Computed values

Formula	Symmetry	Method	Result	expt.
C13H11ClO3S	P-1, no. 2	r²SCAN+rVV10	n(S 3p) per atom summed over filled states 1.5; occupied S 3p band center relative to the valence band maximum -7.30 eV; n(Cl 3p) per atom summed over filled states 5.1; occupied Cl 3p band center relative to the valence band maximum -2.98 eV	-
zinc germanium nitride (ZnGeN2)	I-42d, no. 122	r²SCAN	electron band mass 0.20 m₀	-
Ba2RuIrO6	R-3m, no. 166	r²SCAN	electric field gradient V_zz at Ru -0.71 ×10²¹ V/m²; Ru-site field-gradient asymmetry parameter 0.00; magnitude of C_Q(Ru) 7.93 MHz; highest Ru NQR frequency 2.38 MHz	-
BaAg3	R-3m, no. 166	r²SCAN	plasma frequency 4.41 eV; root mean square (RMS) electron velocity on the Fermi surface 7.79 ×10⁵ m/s; ρ_0λ product 21.0 ×10⁻¹⁶ Ω m²; ħω_p,min 3.08 eV; plasma frequency along the direction where it is highest 4.94 eV; resistivity scaling figure of merit ρλ for the best axis 17.8 ×10⁻¹⁶ Ω m²	-
RbK2GaI4	P2/m, no. 10	r²SCAN+rVV10	electron band mass 0.64 m₀	-
BaCaYSbO6	F-43m, no. 216	r²SCAN	volumetric mass density 5.55 g cm⁻³	-
SrCa2LaPt	P4/mmm, no. 123	r²SCAN	perceptual lightness L* 79; CIE a* -1; CIELAB b* 7; C*_ab 7	-
bismuth manganite (BiMnO3)	P21/c, no. 14	r²SCAN+U	net spin moment 0.80 Bohr magnetons per atom	BiMnO3 (phase not stated): saturation moment per atom 0.72 μB (bulk, low temperature, per perovskite unit cell)
Ba3Pd4Bi4	Pmmm, no. 47	r²SCAN+rVV10	n(Bi 6p) per atom summed over filled states 3.9; occupied Bi 6p band center relative to the Fermi level -2.54 eV	-
Rb3PaNp2Te6	C2/m, no. 12	r²SCAN+rVV10	density of states at the Fermi energy 0.48 per eV per atom	-
Ba2Mg3AgGe4	P-4m2, no. 115	r²SCAN	width of the hyperbolic region 0.34 eV; average interband contribution to Im(ε) in the 800–2500 nm range 19	-
SrY4Al5	P4/mmm, no. 123	r²SCAN	imaginary part of the interband dielectric function at 0.5 eV 28; imaginary part of the interband dielectric function at 0.75 eV 18; imaginary part of the interband dielectric function at 1 eV 22; imaginary part of the interband dielectric function at 1.25 eV 26; imaginary part of the interband dielectric function at 1.5 eV 36; imaginary part of the interband dielectric function at 2 eV 26	-